Calculated properties

We ran hybrid DFT (HSE06) on Pb substituting for Hf in amorphous Hf₀.₁₆₆₇Si₀.₁₆₆₇O₀.₆₆₆₇ (mean over sites) (remark: this method missed its lab check; a learned potential made the glass) and found that its vertical level above valence band (charge -2 to -1) is 0.93 eV and its vertical level below conduction band (charge -2 to -1) is 5.01 eV.
When the Ni interstitial in amorphous Zr₀.₃₃₃₃O₀.₆₆₆₇ (mean over sites) is calculated with hybrid DFT (HSE06) (remark: this method missed its lab check; a learned potential made the glass; only 3 of 6 sites gave a value; often inside a band), the vertical level above valence band (charge +2 to +3) is -0.35 eV and the vertical level below conduction band (charge +2 to +3) is 5.56 eV.
We ran hybrid DFT (HSE06) on interstitial O in amorphous InGaZnO4 (mean over sites) (remark: this method missed its lab check; a learned potential made the glass; only 3 of 6 sites gave a value) and found that its vertical level above valence band (charge -2 to -1) is 0.31 eV and its vertical level below conduction band (charge -2 to -1) is 2.32 eV.
When interstitial B in amorphous Si3N4 (mean over sites) is calculated with hybrid DFT (HSE06) (remark: this method missed its lab check in oxides; a learned potential made the glass; often inside a band), the vertical level above valence band (charge +2 to +3) is -0.67 eV and the vertical level below conduction band (charge +2 to +3) is 4.84 eV.